Simulation summary

Calculations on a Zn-on-Tl substitution (ZnTl) in monoclinic InTlNa₂S₄ (space group #10) (substitution level 1/4) with HSE yield a calculated widest gap near the Fermi level of 1.611 eV and a calculated gap between filled and empty levels of 0.000 eV.

With r²SCAN, we obtain for a neutral vacant Cs site (VCs) in monoclinic MgLiCsS₂ (space group #12) (supercell size: 30 atoms) a calculated widest gap near the Fermi level of 3.847 eV and a calculated gap between filled and empty levels of 0.000 eV.

Calculations on rhombohedral Ga₄In₃P₄As₃ (space group #160) with HSE yield a calculated widest gap near the Fermi level of 0.911 eV and a calculated gap between filled and empty levels of 0.911 eV.

With DD-r2SCANH, we obtain for Ba2ScAsO6 (space group Fm-3m) a calculated widest gap near the Fermi level of 5.523 eV and a calculated gap between filled and empty levels of 5.523 eV.

Calculations on an As-on-Se substitution (AsSe) in a sheet of Th₂S₂SeH₂ (substitution level 1/4) with r²SCAN yield a calculated widest gap near the Fermi level of 2.530 eV and a calculated gap between filled and empty levels of 0.238 eV.

Calculations on a Cd-on-In substitution (CdIn) in orthorhombic GaInBAs₃ (space group #44) (substitution level 1/5) with HSE yield a calculated widest gap near the Fermi level of 0.498 eV and a calculated gap between filled and empty levels of 0.000 eV.

Calculations on Te substituting for As (site 2 of 2) in In2Al3As4Sb (space group I-4m2) (1 in 12) with TASK yield a calculated widest gap near the Fermi level of 1.632 eV and a calculated gap between filled and empty levels of 0.000 eV.

With HSE, we obtain for Be2Zn5S4Se3 (space group R3m) a calculated widest gap near the Fermi level of 3.103 eV and a calculated gap between filled and empty levels of 3.103 eV.

With DD-r2SCANH, we obtain for a neutral Kr interstitial (Krᵢ) in trigonal LiRbTeCl₆ (space group #149) (supercell size: 27 atoms) a calculated widest gap near the Fermi level of 5.200 eV and a calculated gap between filled and empty levels of 5.200 eV.

Calculations on a Sb-on-Ge substitution (SbGe) in cubic CoMnTiGe (space group #216) (substitution level 1/8) with r²SCAN yield a calculated widest gap near the Fermi level of 0.332 eV and a calculated gap between filled and empty levels of 0.000 eV.

Calculations on triclinic ordered Si₀.₅Ge₀.₁₈₇₅Sn₀.₃₁₂₅ (space group #1) with B1WC yield a calculated widest gap near the Fermi level of 0.720 eV and a calculated gap between filled and empty levels of 0.720 eV.

Calculations on a C-on-N substitution (CN) (6-fold site) in orthorhombic ordered Mg₂.₅Zn₀.₅N₂ (space group #59) (substitution level 1/16) with r²SCAN yield a calculated widest gap near the Fermi level of 0.805 eV and a calculated gap between filled and empty levels of 0.805 eV.